Simulation summary

crystal; symmetry; functional; hyperbolic window width [eV]; mean imaginary part of the interband dielectric function from 800 to 2500 nm
Al1 Au3 Bi2; Pm; r2SCAN; 0.00; 54
Ag1 S6 Zr3; R-3; r2SCAN; 0.34; 0.81
MgAgInGa; R3m; r2SCAN; 0.00; 32
Zn5Ga2Al2; Imma; r2SCAN; 0.00; 95
YMg8Cu4; I4/mmm; r2SCAN; 0.00; 46
Hf3Zr2Al; Cmmm; r2SCAN; 0.00; 50
Pd6 S1 Sn1 Te1; I4mm; r2SCAN; 0.00; 41
La1 Rh5; Imma; r2SCAN; 0.00; 67
Ru2 Sn1 Y3; P4/mmm; r2SCAN; 0.00; 28
Ga4 Ir1 Sr1; Cmcm; r2SCAN; 0.00; 50
Al2 La1 Pd2; P4/nmm; r2SCAN; 0.00; 40
Ca1 Ge1 Pd1 Zn2; Imm2; r2SCAN; 0.00; 25
Ca5 Pd2 Rh1; Pbam; r2SCAN; 0.00; 29
Cu2 Pd1 Zn2; Immm; r2SCAN; 0.00; 23
Cu1 La2 Ru1 Zn1; P21/m; r2SCAN; 0.00; 44
Cu2 Ti3 Zr1; P4mm; r2SCAN; 0.00; 44
Ga1 La2 Pd2; Immm; r2SCAN; 0.00; 34
Mg8Pt2Sn; C2/m; r2SCAN; 0.00; 42
In1 Mg1; C2/m; r2SCAN; 0.00; 42
Co3 Ta4; P6/mmm; r2SCAN; 0.00; 59
In3 Zn2; P63/mmc; r2SCAN; 0.00; 82
Cu1 Ni1 Se3; C2/m; r2SCAN; 0.00; 35
Ag1 Au4 Ba2 Sn3; P-4m2; r2SCAN; 0.00; 27
LaNi5Si2; Immm; r2SCAN; 0.00; 45
Fe2 Ge1 Pt1; P4/mmm; r2SCAN; 0.00; 27
Bi1 Sr3 Zn3; P63/m; r2SCAN; 0.60; 17
Ba3Au4In4; Immm; r2SCAN; 0.00; 37
Sc4NiAl3; P4/mmm; r2SCAN; 0.00; 27
Au4 Cu2 Zn5; P2/m; r2SCAN; 0.00; 31
Au1 In4 Pd5; P4/mmm; r2SCAN; 0.00; 18
Ca2Pt4Zn5; Fmmm; r2SCAN; 0.00; 41
Co1 Pd7; I4/mmm; r2SCAN; 0.00; 53